Simulation summary

GGA-PBEsol predicts that monoclinic CoCu4(100) surface (C2/m) (slab thickness = 11.0 Å) has a mean nearest-neighbour (NN) spacing of 2.459 angstrom, a distance between the top and bottom atomic planes of the slab of 10.02 angstrom and a min. internuclear distance of 2.441 angstrom.

GGA-PBE gives orthorhombic GeNi2(001) surface (slab thickness = 7.3 Å) a surface formation energy of 1.5 J m-2.

PET-OMat-S (machine-learned potential) predicts that B substituting for Si (site 4 of 5) in SnSi5 (P-3m1) (1 in 30) has a ΔE_sub of 0.2 eV.

GGA-PBE gives the (100) surface of Co2CSe (Pmn21) (7.0 Å film) a DOS within ~0.2 eV of E_F of 0.543 states/eV per atom.

DFT-LDA predicts that cubic In3Lu(111) surface (Pm-3m) (slab thickness = 10.4 Å) (remark: doubtful: it includes the strain energy of another functional's geometry) has a surface formation energy of 0.9 J m-2.

r²SCAN+rVV10 gives N substituting for O in Cu2O (Pn-3m) (1 in 8) a theoretical widest band gap in the vicinity of the Fermi level of 0.757 eV and a theoretical HOMO-LUMO gap of 0.000 eV. In the lab, undoped Cu2O (cuprite, Pn-3m) shows a band gap of 2.2 eV.

MACE-MPA-0 (machine-learned potential) gives CsCl-type HgLi(110) surface (Pm-3m) (slab thickness = 9.2 Å) a surface formation energy of 0.5 J m-2.

WC predicts that trigonal C2SiTi(11-20) surface (P3m1) (slab thickness = 6.4 Å) has an ionization potential (IP) of 4.4 eV.

HSE06@PBE gives a (001)-oriented surface of ferruccite (BF4Na) (slab thickness = 6.9 Å) an E_vac − E_CBM of 1.1 eV.

GGA-PBE gives orthorhombic ordered Mg0.5Zn0.5 (Pmmn) an average volume per atom of 18 A^3/atom.

PBE+D3(BJ) gives a sheet of monoclinic Hf2Se6Zr (C2/m) (layer count 1) a cleavage energy E_cl of 0.4 J m-2.

TPSS gives thortveitite (O7Sc2Si2) (C2/m) a theoretical widest band gap in the vicinity of the Fermi level of 4.567 eV and a theoretical HOMO-LUMO gap of 4.567 eV.

GGA-PBE gives a neutral sulfur antisite on the selenium site (S_Se) in orthorhombic Pb4SSeTe2 (Pmm2) (32-atom supercell, elemental reference states) (remark: doubtful: it includes the strain energy of another functional's geometry) a formation enthalpy of 0.1 eV.

DFT-LDA gives a substitutional chlorine impurity at the sulfur site (Cl_S) (next to 3 Sn) in trigonal S2SnTe2Ti (P3m1) (1/8 substitution) a DOS within ~0.4 eV of E_F of 0.489 states/eV per atom.

GGA-PBEsol gives a substitutional carbon impurity at the nitrogen site (C_N) in tetragonal FLi4N (I4_1/a) (1/8 substitution) a ΔE_sub of 4.1 eV.

GGA-PBEsol gives tetragonal As2CoMnNa2 (P-4m2) (remark: doubtful) a lattice parameter a of 3.881 angstrom and a c-axis lattice parameter of 6.997 angstrom.

r²SCAN predicts that NiPd3Pt2Si3 (Amm2) has an average volume per atom of 14 A^3/atom.

SevenNet-0 (machine-learned potential) gives rhombohedral Bi2O6ScTi (R3) a VRH shear modulus G of 36.41 GPa, a VRH-averaged elastic modulus E of 97.15 GPa, an ω_max(Γ) of the simulation cell of 578.3 1/cm, a ν_H of 0.334, a speed of sound (longitudinal, polycrystalline) of 4.415 km s⁻¹ and a S-wave velocity of the polycrystalline material of 2.203 km s⁻¹.

GGA-PBEsol gives orthorhombic Br3CsPb(010) surface (slab thickness = 6.8 Å) a theoretical electronic band gap of 3.4 eV.

PET-OMat-S+D3(BJ) (machine-learned potential) predicts that a substitutional cadmium impurity at the yttrium site (Cd_Y) (6-fold site) in hexagonal As2S3Y4 (P-6m2) (1/12 substitution) has a ΔE_sub of 4.1 eV.

GGA-PBEsol predicts that orthorhombic O4VW (Cmmm) (remark: not the ground state) has a theoretical electronic band gap of 0.0 eV.

r²SCAN gives orthorhombic CsO(010) surface (Immm) (slab thickness = 6.4 Å) a surface formation energy of 0.2 J m-2.

r²SCAN gives the (100) surface of CoNi2Si6 (I4/mmm) (7.6 Å film) (remark: doubtful: it includes the strain energy of another functional's geometry) a surface formation energy of 1.6 J m-2.

HSE gives rhombohedral Al2InO6Sc (R3) a theoretical electronic band gap of 5.2 eV.